YAl2N3 (P21/m), (100) surface, 11.1 Å film by HSE06@PBE -> EA 2.84 eV